First-principles data

Task: estimate the HSE06 ΔSCF on r²SCAN geometries result for an O atom (neighbours Zn at 2.04 Å (which has 4 O), Zn at 2.05 Å (4 O), Zn at 2.13 Å (4 O), In at 2.16 Å (5 O); 3.33 Å from the defect) at an O vacancy holding one H (charge +1; as H on metal; the missing O was bonded to 2 Ga and 1 Zn; nearest metals Ga at 1.9 Å, Zn at 2.7 Å, Ga at 3.1 Å, Zn at 3.2 Å and Ga at 3.3 Å) in InGaZnO4 (amorphous, low density, 5.24 g/cm³) (remark: not checked against measurements; a learned potential made the glass; without the cell's charged background, about 0.2 eV higher per unit of positive charge).
Answer: core-level O 1s binding-energy shift (relative to its element's mean in the defect-free film) 0.32 eV

Q: What does PBEsol ΔSCF on r²SCAN geometries give for the germanium-silicon pair (Ge(Al)–Si(Al)) in α-Al2O3 (charge -2, atom: O with 1 Si at 1.63 Å and 2 Al at 1.84 to 1.86 Å, 1.6 Å from the defect) (remark: such values missed their lab check)?
A: The core-level O 1s binding-energy shift (relative to the perfect crystal) is -0.24 eV.

Q: What does r²SCAN ΔSCF on r²SCAN+rVV10 geometries give for an O atom (in CH3O; bonded to C, and to Hf of the surface; accepting 2 H bonds from O) of reacted SiMe3(OMe) (split into C3H9Si (on O) and CH3O (on Hf)) on hydroxylated (-111) surface of monoclinic HfO2 with 2.3 terminal and 2.3 bridging OH groups per nm² (adsorption density 0.76 nm⁻²) (remark: not checked against measurements; other products may be lower)?
A: The core-level O 1s binding-energy shift (relative to O bonded to C and Si in gaseous SiMe3(OMe)) is -1.48 eV, the initial-state part of the O 1s shift (relative to O bonded to C and Si in gaseous SiMe3(OMe)) is 0.37 eV and the final-state (screening) part of the O 1s shift (relative to O bonded to C and Si in gaseous SiMe3(OMe)) is -1.85 eV.

Task: estimate the r²SCAN ΔSCF result for an O atom (neighbours Zn at 1.91 Å (which has 3 O), Zn at 2.01 Å (3 O), In at 2.18 Å (5 O), In at 2.26 Å (5 O); 2.08 Å from the defect) at an O vacancy holding one H (charge -1; as H on metal; the missing O was bonded to 1 In and 3 Zn; nearest metals Zn at 1.8 Å, Zn at 2.2 Å, In at 2.3 Å, Zn at 2.5 Å and Zn at 3.1 Å) in amorphous In-Zn oxide (In:Zn = 1:5) (remark: not checked against measurements; a learned potential made the glass; it may ionize in a larger cell; metals trap two of the electrons, and in HSE06 such forms are almost never as stable as charge +1; without the cell's charged background, about 0.2 eV higher per unit of positive charge).
Answer: core-level O 1s binding-energy shift (relative to its element's mean in the defect-free film) -0.20 eV

Q: What does RPBE ΔSCF on r²SCAN+rVV10 geometries give for an O atom (bonded to O, and to Ti of the surface) of intact adsorbed O2 on clean C54 TiSi2(001) surface (adsorption density 0.64 nm⁻²) (remark: not checked against measurements; the thin slab distorts; the surface is metastable, as it has a lower form; at best metastable, as a reacted form is lower)?
A: The core-level O 1s binding-energy shift (relative to O bonded to 2 H in gaseous H2O, after adding the adsorbate-free surface's work function) is -5.10 eV.

Task: estimate the HSE06 ΔSCF result for an O atom (bonded to 1 H at 0.96 Å, 2 Zn at 1.97 to 2.08 Å and 1 In at 2.22 Å; bonded to the added H; 2.9 Å into the amorphous InGaZn4O7 from the interface) at Al on Zn's site with added H (charge +2; 2.2 Å into the amorphous InGaZn4O7 from the interface) in a stack of amorphous Al2O3 on amorphous InGaZn4O7 (remark: atoms' shifts narrowly missed their lab check; one small model of the interface; includes a wider rearrangement of the stack).
Answer: core-level O 1s binding-energy shift (relative to the same atom without the defect) 2.52 eV

Task: estimate the PBEsol ΔSCF on r²SCAN geometries result for antimony at the silicon position in Si2N2O in Cmc21 (charge -1, atom: O with 1 Si at 1.63 Å and 1 Sb at 2.07 Å, 2.1 Å from the defect) (remark: such values missed their lab check).
Answer: core-level O 1s binding-energy shift (relative to the perfect crystal) -2.67 eV

Task: estimate the LAK ΔSCF on r²SCAN geometries result for an O atom (bonded to 1 Ti at 1.95 Å and 2 Hf at 2.12 to 2.21 Å; 3.1 Å from the defect's centre; 2.1 Å into the monoclinic HfO2(010) from the electrode's outer plane) at C on N's site (in the electrode's outer plane) in a stack of TiN(001)/m-HfO2(010)/TiN(001) (+3.7 O/nm²) (remark: atoms' shifts narrowly missed their lab check; one small model of the interface).
Answer: core-level O 1s binding-energy shift (relative to the same atom without the defect) -0.02 eV

Task: estimate the PBEsol ΔSCF on r²SCAN+rVV10 geometries result for an O atom (bonded to S, and to Mo of the surface) of intact adsorbed MeSO3H on Mo(110) slab with a p(2×1) array of O adatoms in threefold-coordinated hollows (½ monolayer) (adsorption density 0.89 nm⁻²) (remark: not checked against measurements; at best metastable, as a reacted form is lower).
Answer: core-level O 1s binding-energy shift (relative to O bonded to S in gaseous MeSO3H, after adding the adsorbate-free surface's work function) -1.14 eV

Task: estimate the PBEsol ΔSCF on HSE06 geometries result for an O atom (bonded to 2 Si at 1.64 Å with an angle of 144°; 4.1 Å from the defect's centre; 0.1 Å into the Si from the interface) at a Si dangling bond (backed by three Si) (charge 0; spin moment 1 μB; 0.6 Å into the Si from the interface) in a stack of HfSiO4/Si(001) interface (remark: atoms' shifts narrowly missed their lab check; one small model of the interface; the mean of any spin-split line).
Answer: core-level O 1s binding-energy shift (relative to the same atom without the defect) 0.01 eV

Task: estimate the RPBE ΔSCF on r²SCAN+rVV10 geometries result for an O atom (bonded to C) of intact adsorbed COS on clean Rh(111) (adsorption density 1.01 nm⁻²) (remark: not checked against measurements; at best metastable, as a reacted form is lower).
Answer: core-level O 1s binding-energy shift (relative to O bonded to C in gaseous COS, after adding the adsorbate-free surface's work function) -2.80 eV

Task: estimate the LAK ΔSCF on r²SCAN geometries result for an O atom (neighbours Ga at 1.83 Å (which has 4 O), Ga at 1.85 Å (4 O), Zn at 1.96 Å (4 O)) in amorphous indium gallium zinc oxide with an atomic ratio of In:Ga:Zn = 1:3:2 (sample 7, generated by quenching, no defect introduced) (remark: not checked against measurements; a learned potential made the glass).
Answer: core-level O 1s binding-energy shift (relative to its element's mean in the defect-free film) 0.60 eV